[r2SCAN+rVV10] Al-for-S substitution in a freestanding 1T-phase HfS2 monolayer (remark: a shallow level, mostly set by the cell's size; depends on the cell's size; such values missed their lab check): (+/0) level relative to the valence band maximum = 1.39 eV, (+/0) level's depth below the conduction band minimum = 0.24 eV, defect level ε(+1/0) with respect to the vacuum level = -5.32 eV
[HISS] hexagonal lanthanum(III) oxide (space group P-3m1, #164), vanadium atom occupying a La lattice site, spin-polarized, total moment 2 μB at charge state 0 and 3 μB at charge state -1 (remark: this method missed its lab check): (0/-) level relative to the valence band maximum = 4.70 eV, (0/-) level's depth below the conduction band minimum = 1.19 eV
[DFT-HSE06] gallium aluminum arsenide (Ga7AlAs8) (space group F-43m, #216), Fe atom occupying an Al lattice site (Fe_Al), alloy with an ordered atomic arrangement (remark: spin-orbit coupling matters here, and is left out; less sure for a partly filled d or f shell; this method missed its lab check): (0/-) level relative to the valence band maximum = 0.40 eV, (0/-) level's depth below the conduction band minimum = 1.08 eV
[r2SCAN with HSE06 band edges] Al7BN8 (space group Cm), Fe on B's site, an ordered alloy (remark: less sure for a partly filled d or f shell; a charge may not be stable; the carriers may be the host's own; the host's gap may be too narrow; this method missed its lab check): (-/2-) level relative to the valence band maximum = 5.00 eV, (-/2-) level's depth below the conduction band minimum = 0.08 eV
[DFT-HSE06] 4H-silicon carbide, vacancy–Si complex (V_C–Si_C), hk configuration on the C sublattice, M = 1 μB (q = +1) and 0 μB (q = 0), metastable geometry in the +1 charge state: (+/0) level relative to the valence band maximum = 1.26 eV, (+/0) level's depth below the conduction band minimum = 1.88 eV
[DD-r2SCAN] diamond cubic silicon, Li–Pt complex (Li_i–Pt_Si), spin-polarized, total moment 0 μB at charge state +1 and 1 μB at charge state 0 (remark: the spin is unsure): (+/0) level relative to the valence band maximum = 0.48 eV, (+/0) level's depth below the conduction band minimum = 0.67 eV
[DFT-r2SCAN] rutile SnO2 (space group P42/mnm), Co on Sn's site, in its lowest form at each charge (remark: not checked against measurements): (0/-) level relative to the valence band maximum = 1.10 eV, d(ET − EV)/dp, 0/-1 level = 42 meV/GPa, ∂(E_CBM − ε(0/-1))/∂P = 12 meV/GPa
[r2SCAN+rVV10 with HSE06 band edges] trigonal tellurium, interstitial Pd atom (Pd_i) (remark: an unsure finite-size correction; a lower state may be missing; spin-orbit coupling matters here, and is left out; less sure for a partly filled d or f shell; a charge may not be stable; this method missed its lab check): (2+/0) level relative to the valence band maximum = 0.10 eV, (2+/0) level's depth below the conduction band minimum = 0.52 eV
[r2SCAN with HSE06 band edges] HZO (space group P21, #4), Zn atom occupying a Hf lattice site (Zn_Hf), alloy with an ordered atomic arrangement (remark: the host's gap may be too narrow; the carriers probably lie mostly on the host's atoms): (2+/0) level relative to the valence band maximum = 0.96 eV, (2+/0) level's depth below the conduction band minimum = 4.74 eV
[DD-r2SCAN] alpha-Al2O3 (space group R-3c), interstitial Cu, net spin 1 μB at charge 0 and 0 μB at charge -1, in a metastable form at charge 0 (remark: one charge is never the lowest (negative U)): (0/-) level relative to the valence band maximum = 7.84 eV, (0/-) level's depth below the conduction band minimum = 2.31 eV
[r2SCAN+rVV10 with HSE06 band edges] monoclinic As2Se3 (space group P21/c), Ni on As's site, on the 4e site with 3 Se neighbours at a mean 2.42 Å (remark: less sure for a partly filled d or f shell; this method missed its lab check): (+/0) level relative to the valence band maximum = 0.23 eV, (+/0) level's depth below the conduction band minimum = 1.77 eV, (0/-) level relative to the valence band maximum = 0.73 eV, (0/-) level's depth below the conduction band minimum = 1.27 eV
[DFT-HSE06] 3R-molybdenum(IV) sulfide (space group R3m, #160), Ba atom occupying a Mo lattice site (Ba_Mo): (0/-) level relative to the valence band maximum = 0.26 eV, (0/-) level's depth below the conduction band minimum = 1.03 eV, (-/2-) level relative to the valence band maximum = 0.91 eV, (-/2-) level's depth below the conduction band minimum = 0.39 eV
[DFT-r2SCAN] m-zirconium oxide, H–Ca complex (H_i–Ca_Zr), ground-state configuration in each charge state (remark: the pair may not be bound; not checked against measurements): (-/3-) level relative to the valence band maximum = 3.68 eV, d(ET − EV)/dp, -1/-3 level = 17 meV/GPa, ∂(E_CBM − ε(-1/-3))/∂P = -16 meV/GPa
[dielectric-dependent range-separated hybrid r2SCAN] in-layer selenium interstitial in freestanding single-layer 2H-WSe2 biaxially stretched by 4% (remark: depends on the cell's size; the same atoms are lower as another defect; a charge is only barely stable; such values missed their lab check): (0/-) level relative to the valence band maximum = 1.83 eV, (0/-) level's depth below the conduction band minimum = 0.12 eV, defect level ε(0/-1) with respect to the vacuum level = -4.02 eV
[DFT-HSE06] HfSiO4 (space group I41/amd), Ni on Hf's site, in its lowest form at each charge (remark: not checked against measurements): (0/-) level relative to the valence band maximum = 1.05 eV, d(ET − EV)/dp, 0/-1 level = -33 meV/GPa, ∂(E_CBM − ε(0/-1))/∂P = 57 meV/GPa
[DFT-HSE06] zinc-blende gallium(III) arsenide (space group F-43m, #216), S–Ga complex (S_As–Ga_As), ground-state configuration in each charge state (remark: the spin is unsure): (+/0) level relative to the valence band maximum = 0.24 eV, d(ET − EV)/dp, +1/0 level = -7 meV/GPa, ∂(E_CBM − ε(+1/0))/∂P = 124 meV/GPa
[DD-r2SCAN] wurtzite AlN (space group P63mc), Ir on Al's site, net spin 0 μB at charge +2 and 1 μB at charge +1: (2+/+) level relative to the valence band maximum = 1.97 eV, (2+/+) level's depth below the conduction band minimum = 4.68 eV
[G0W0 from r2SCAN + r2SCAN relaxation energies] cubic BAs (space group F-43m), Rh on B's site (remark: less sure for a partly filled d or f shell; may be too deep; not converged with the cell's size; not checked against measurements): (0/-) level relative to the valence band maximum = 1.56 eV
[DFT-HSE06] β-gallia, Zr–N complex (Zr_Ga–N_O), ground-state configuration in each charge state (remark: the pair may not be bound; its two charges lie on unlike sites or axes; not checked against measurements): (+/0) level relative to the valence band maximum = 1.70 eV, d(ET − EV)/dp, +1/0 level = 3 meV/GPa, ∂(E_CBM − ε(+1/0))/∂P = 43 meV/GPa
[HISS] bixbyite In2O3 (space group Ia-3), Mg on In's site next to a vacancy of In, on the In site with 6 O neighbours at a mean 2.18 Å and the In site with 6 O neighbours at a mean 2.19 Å, net spin 4 μB at charge +2 and 3 μB at charge +1 (remark: the same atoms are lower as another defect; the host itself traps this carrier about as well; this method missed its lab check): (2+/+) level relative to the valence band maximum = 0.97 eV, (2+/+) level's depth below the conduction band minimum = 2.57 eV
[r2SCAN with HSE06 band edges] zircon (ZrSiO4), Be atom occupying a Si lattice site (Be_Si) (remark: a charge may not be stable; the host's gap may be too narrow; the carriers probably lie mostly on the host's atoms): (+/0) level relative to the valence band maximum = 0.91 eV, (+/0) level's depth below the conduction band minimum = 5.54 eV
[DD-r2SCAN] InGaZnO4 (space group P2/m), Al on Ga's site next to a vacancy of Zn, with its cations ordered, net spin 0 μB at charge 0 and 1 μB at charge -1, in a metastable form at charge 0 (remark: one charge is never the lowest (negative U); may be a broken-symmetry spin state): (0/-) level relative to the valence band maximum = 1.46 eV, (0/-) level's depth below the conduction band minimum = 2.62 eV
[DFT-HSE06] m-hafnium dioxide, vacancy–Ba complex (V_O–Ba_Hf), at the O site with 3 Hf neighbors (average distance 2.08 Å), spin moment 1 μB in the -1 charge state and 0 μB in the -2 charge state: (-/2-) level relative to the valence band maximum = 5.17 eV, (-/2-) level's depth below the conduction band minimum = 0.55 eV
[DD-RSH-CAM] rhombohedral LN (space group R3c, #161), Sr atom occupying a Nb lattice site (Sr_Nb): (3+/+) level relative to the valence band maximum = 2.31 eV, (3+/+) level's depth below the conduction band minimum = 3.89 eV, (+/-) level relative to the valence band maximum = 2.57 eV, (+/-) level's depth below the conduction band minimum = 3.62 eV, (-/3-) level relative to the valence band maximum = 2.84 eV, (-/3-) level's depth below the conduction band minimum = 3.36 eV